When the F_O defect in a-In-Ga-Zn-O with a cation ratio of In:Ga:Zn = 1:3:2 (site mean) is calculated with HISS (remark: a learned potential made the glass; not checked against measurements), the reaction energy for filling the oxygen vacancy with ½F2 (charge state 0 → +1, Fermi level at the CBM, negative if favorable) is -3.88 eV and the reaction energy for filling the oxygen vacancy with ½F2 (charge state +2 → +1, Fermi level at the CBM, negative if favorable) is -5.32 eV.
We ran HSE06 on fluorine incorporated in place of oxygen in a low-density amorphous InGaZnO4 network (mass density 5.24 g/cm³) (on a fourfold-coordinated O site with Ga (1.86, 1.90 Å) and Zn (2.03, 2.27 Å) neighbors in the defect-free host) (remark: a learned potential made the glass; not checked against measurements; one site in one model) and found that its reaction energy for filling the oxygen vacancy with ½F2 (charge state 0 → +1, Fermi level at the CBM, negative if favorable) is -4.26 eV and its reaction energy for filling the oxygen vacancy with ½F2 (charge state +2 → +1, Fermi level at the CBM, negative if favorable) is -3.86 eV.
When N on O's site in amorphous In-Ga-Zn oxide (In:Ga:Zn = 3:2:1) (at an O site originally bonded to Ga at 1.88 Å, Zn at 1.98 Å, In at 2.36 Å, In at 2.58 Å) is calculated with HSE06 (relaxed in HSE06) (remark: a learned potential made the glass; not checked against measurements, and a related check on crystals missed; one site in one model), the reaction energy for filling the oxygen vacancy with ½N2 (charge state 0 → -1, Fermi level at the CBM, negative if favorable) is -0.78 eV and the reaction energy for filling the oxygen vacancy with ½N2 (charge state +2 → -1, Fermi level at the CBM, negative if favorable) is -0.86 eV.
We ran HISS on the F-for-O substitution in amorphous In-Zn oxide with 1 In to every 5 Zn (on a fourfold-coordinated O site with Zn (2.00, 2.11 Å) and In (2.15, 2.21 Å) neighbors in the defect-free host) (remark: a learned potential made the glass; not checked against measurements; one site in one model) and found that its reaction energy for filling the oxygen vacancy with ½F2 (charge state 0 → +1, Fermi level at the CBM, negative if favorable) is -4.64 eV and its reaction energy for filling the oxygen vacancy with ½F2 (charge state +2 → +1, Fermi level at the CBM, negative if favorable) is -4.99 eV.
We ran r2SCAN on the F_O defect in a-In-Ga-Zn-O with a cation ratio of In:Ga:Zn = 2:1:2 (on a fourfold-coordinated O site with Zn (2.03, 2.08 Å) and In (2.11, 2.25 Å) neighbors in the defect-free host) (remark: a learned potential made the glass; not checked against measurements; one site in one model; includes a lasting rearrangement of the glass) and found that its reaction energy for filling the oxygen vacancy with ½F2 (charge state 0 → +1, Fermi level at the CBM, negative if favorable) is -4.86 eV and its reaction energy for filling the oxygen vacancy with ½F2 (charge state +2 → +1, Fermi level at the CBM, negative if favorable) is -3.99 eV.
We ran r2SCAN on the N_O defect in a-In-Ga-Zn-O with a cation ratio of In:Ga:Zn = 4:1:1 (O site originally coordinated by four In atoms at 2.05, 2.18, 2.26 and 2.46 Å) (remark: a learned potential made the glass; not checked against measurements, and a related check on crystals missed; one site in one model) and found that its reaction energy for filling the oxygen vacancy with ½N2 (charge state 0 → -1, Fermi level at the CBM, negative if favorable) is 1.17 eV and its reaction energy for filling the oxygen vacancy with ½N2 (charge state +2 → -1, Fermi level at the CBM, negative if favorable) is 2.68 eV.
When the N-for-O substitution in amorphous In-Ga oxide with 2 In to every 1 Ga (on a fourfold-coordinated O site with Ga (1.92, 1.93 Å) and In (2.12, 2.17 Å) neighbors in the defect-free host) is calculated with HISS (remark: a learned potential made the glass; not checked against measurements, and a related check on crystals missed; one site in one model), the reaction energy for filling the oxygen vacancy with ½N2 (charge state 0 → -1, Fermi level at the CBM, negative if favorable) is -0.92 eV and the reaction energy for filling the oxygen vacancy with ½N2 (charge state +2 → -1, Fermi level at the CBM, negative if favorable) is -0.95 eV.
When the N_O defect in a-In-Ga-Zn-O with a cation ratio of In:Ga:Zn = 1:1:2 (site mean) is calculated with HISS (remark: a learned potential made the glass; not checked against measurements, and a related check on crystals missed), the reaction energy for filling the oxygen vacancy with ½N2 (charge state 0 → -1, Fermi level at the CBM, negative if favorable) is -0.38 eV and the reaction energy for filling the oxygen vacancy with ½N2 (charge state +2 → -1, Fermi level at the CBM, negative if favorable) is -1.46 eV.
When the Cl-for-O substitution in amorphous In-Ga oxide with 1 In to every 1 Ga (on a threefold-coordinated O site with Ga neighbors at 1.85, 1.88 and 2.04 Å in the pristine host) is calculated with r2SCAN (remark: a learned potential made the glass; not checked against measurements; one site in one model), the reaction energy for filling the oxygen vacancy with ½Cl2 (charge state 0 → +1, Fermi level at the CBM, negative if favorable) is -2.28 eV and the reaction energy for filling the oxygen vacancy with ½Cl2 (charge state +2 → +1, Fermi level at the CBM, negative if favorable) is -1.61 eV.
When the N-for-O substitution in amorphous In-Ga oxide with 3 In to every 1 Ga (on a threefold-coordinated O site with In neighbors at 2.06, 2.07 and 2.10 Å in the pristine host) is calculated with HSE06 (relaxed in HSE06) (remark: a learned potential made the glass; not checked against measurements, and a related check on crystals missed; one site in one model), the reaction energy for filling the oxygen vacancy with ½N2 (charge state +2 → -1, Fermi level at the CBM, negative if favorable) is 2.31 eV.
We ran HSE06 (relaxed in HSE06) on the N_O defect in a-In-Ga-Zn-O with a cation ratio of In:Ga:Zn = 10:1:1 (on a threefold-coordinated O site with In neighbors at 2.01, 2.12 and 2.14 Å in the pristine host) (remark: a learned potential made the glass; not checked against measurements, and a related check on crystals missed; one site in one model) and found that its reaction energy for filling the oxygen vacancy with ½N2 (charge state 0 → -1, Fermi level at the CBM, negative if favorable) is 1.77 eV and its reaction energy for filling the oxygen vacancy with ½N2 (charge state +2 → -1, Fermi level at the CBM, negative if favorable) is 1.41 eV.
We ran r2SCAN on the F-for-O substitution in amorphous Ga-Zn oxide with 1 Ga to every 2 Zn (oxygen position formerly bound to one gallium (1.82 Å) and two zinc atoms (1.92, 1.99 Å)) (remark: a learned potential made the glass; not checked against measurements; one site in one model) and found that its reaction energy for filling the oxygen vacancy with ½F2 (charge state 0 → +1, Fermi level at the CBM, negative if favorable) is -4.80 eV and its reaction energy for filling the oxygen vacancy with ½F2 (charge state +2 → +1, Fermi level at the CBM, negative if favorable) is -5.53 eV.
When F on O's site in amorphous In-Zn oxide (In:Zn = 1:3) (at an O site originally bonded to Zn at 1.97 Å, Zn at 1.99 Å, Zn at 2.06 Å, In at 2.22 Å) is calculated with HSE06 (relaxed in HSE06) (remark: a learned potential made the glass; not checked against measurements; one site in one model), the reaction energy for filling the oxygen vacancy with ½F2 (charge state 0 → +1, Fermi level at the CBM, negative if favorable) is -4.84 eV and the reaction energy for filling the oxygen vacancy with ½F2 (charge state +2 → +1, Fermi level at the CBM, negative if favorable) is -4.42 eV.
We ran HSE06 on N on O's site in amorphous In-Ga-Zn oxide (In:Ga:Zn = 1:4:1) (at an O site originally bonded to Ga at 1.82 Å, Zn at 1.96 Å, In at 2.08 Å) (remark: a learned potential made the glass; not checked against measurements, and a related check on crystals missed; one site in one model) and found that its reaction energy for filling the oxygen vacancy with ½N2 (charge state 0 → -1, Fermi level at the CBM, negative if favorable) is 0.69 eV and its reaction energy for filling the oxygen vacancy with ½N2 (charge state +2 → -1, Fermi level at the CBM, negative if favorable) is -1.01 eV.
We ran HSE06 (relaxed in HSE06) on the Cl_O defect in a-In-Ga-Zn-O with a cation ratio of In:Ga:Zn = 3:1:1 (at an O site with original bond lengths of 1.85 and 1.95 Å (Ga–O) and 2.16 Å (In–O)) (remark: a learned potential made the glass; not checked against measurements; one site in one model) and found that its reaction energy for filling the oxygen vacancy with ½Cl2 (charge state 0 → +1, Fermi level at the CBM, negative if favorable) is -2.79 eV and its reaction energy for filling the oxygen vacancy with ½Cl2 (charge state +2 → +1, Fermi level at the CBM, negative if favorable) is -0.46 eV.
We ran DD-PBE0 on N on O's site in amorphous In-Ga oxide (In:Ga = 1:2) (at an O site originally bonded to Ga at 1.94 Å, Ga at 1.97 Å, In at 2.19 Å) (remark: a learned potential made the glass; not checked against measurements, and a related check on crystals missed; one site in one model) and found that its reaction energy for filling the oxygen vacancy with ½N2 (charge state 0 → -1, Fermi level at the CBM, negative if favorable) is -0.21 eV and its reaction energy for filling the oxygen vacancy with ½N2 (charge state +2 → -1, Fermi level at the CBM, negative if favorable) is -0.37 eV.
We ran HSE06 (relaxed in HSE06) on the F-for-O substitution in amorphous Ga-Zn oxide with 2 Ga to every 1 Zn (at an O site with original bond lengths of 1.81 and 1.88 Å (Ga–O) and 1.99 Å (Zn–O)) (remark: a learned potential made the glass; not checked against measurements; one site in one model) and found that its reaction energy for filling the oxygen vacancy with ½F2 (charge state 0 → +1, Fermi level at the CBM, negative if favorable) is -3.49 eV and its reaction energy for filling the oxygen vacancy with ½F2 (charge state +2 → +1, Fermi level at the CBM, negative if favorable) is -3.73 eV.
We ran r2SCAN on the F_O defect in a-In-Ga-Zn-O with a cation ratio of In:Ga:Zn = 1:3:6 (at an O site with original bond lengths of 1.82 and 1.90 Å (Ga–O) and 2.02 Å (Zn–O)) (remark: a learned potential made the glass; not checked against measurements; one site in one model) and found that its reaction energy for filling the oxygen vacancy with ½F2 (charge state 0 → +1, Fermi level at the CBM, negative if favorable) is -4.53 eV and its reaction energy for filling the oxygen vacancy with ½F2 (charge state +2 → +1, Fermi level at the CBM, negative if favorable) is -4.69 eV.
We ran HSE06 (relaxed in HSE06) on the Cl-for-O substitution in amorphous In-Zn oxide with 1 In to every 2 Zn (O site originally coordinated by three Zn at 1.92, 1.99 and 2.08 Å and one In at 2.10 Å) (remark: a learned potential made the glass; not checked against measurements; one site in one model) and found that its reaction energy for filling the oxygen vacancy with ½Cl2 (charge state 0 → +1, Fermi level at the CBM, negative if favorable) is -1.33 eV and its reaction energy for filling the oxygen vacancy with ½Cl2 (charge state +2 → +1, Fermi level at the CBM, negative if favorable) is -1.09 eV.
When the N_O defect in a-In-Ga-Zn-O with a cation ratio of In:Ga:Zn = 2:1:3 (O site originally coordinated by three In (2.05, 2.28, 2.29 Å) and one Zn (2.16 Å)) is calculated with DD-PBE0 (remark: a learned potential made the glass; not checked against measurements, and a related check on crystals missed; one site in one model), the reaction energy for filling the oxygen vacancy with ½N2 (charge state 0 → -1, Fermi level at the CBM, negative if favorable) is 0.80 eV and the reaction energy for filling the oxygen vacancy with ½N2 (charge state +2 → -1, Fermi level at the CBM, negative if favorable) is 0.79 eV.
We ran r2SCAN on the N_O defect in a-In-Ga-Zn-O with a cation ratio of In:Ga:Zn = 3:1:2 (at an O site with original bond lengths of 1.93 and 1.94 Å (Zn–O) and 2.05 Å (In–O)) (remark: a learned potential made the glass; not checked against measurements, and a related check on crystals missed; one site in one model) and found that its reaction energy for filling the oxygen vacancy with ½N2 (charge state 0 → -1, Fermi level at the CBM, negative if favorable) is 0.93 eV and its reaction energy for filling the oxygen vacancy with ½N2 (charge state +2 → -1, Fermi level at the CBM, negative if favorable) is 0.96 eV.
We ran DD-PBE0 on the F-for-O substitution in amorphous In-Zn oxide with 2 In to every 1 Zn (O site, original bond lengths 2.09 Å (Zn) and 2.15, 2.17, 2.21 Å (In)) (remark: a learned potential made the glass; not checked against measurements; one site in one model) and found that its reaction energy for filling the oxygen vacancy with ½F2 (charge state +2 → +1, Fermi level at the CBM, negative if favorable) is -4.75 eV.
We ran HSE06 on the F-for-O substitution in amorphous Ga-Zn oxide with 1 Ga to every 1 Zn (at an O site with original bond lengths of 1.84 and 1.86 Å (Ga–O) and 1.94 Å (Zn–O)) (remark: a learned potential made the glass; not checked against measurements; one site in one model) and found that its reaction energy for filling the oxygen vacancy with ½F2 (charge state 0 → +1, Fermi level at the CBM, negative if favorable) is -3.37 eV and its reaction energy for filling the oxygen vacancy with ½F2 (charge state +2 → +1, Fermi level at the CBM, negative if favorable) is -4.53 eV.
We ran HISS on the Cl_O defect in a-In-Ga-Zn-O with a cation ratio of In:Ga:Zn = 1:1:4 (site mean) (remark: a learned potential made the glass; not checked against measurements; the sites that gave a value needn't be typical) and found that its reaction energy for filling the oxygen vacancy with ½Cl2 (charge state 0 → +1, Fermi level at the CBM, negative if favorable) is -1.87 eV and its reaction energy for filling the oxygen vacancy with ½Cl2 (charge state +2 → +1, Fermi level at the CBM, negative if favorable) is -2.85 eV.